Computed values

Formula & Space group & Functional & Remark & Highest zone-center phonon frequency [cm-1] \\
\hline
Co$_{5}$MgO$_{6}$ & Cm & MACE-MPA-0 (machine-learned potential) & without LO-TO splitting & 490 \\
In3GaSe2S2 & P3m1 & PBE+D3(BJ) & without LO-TO splitting & 285 \\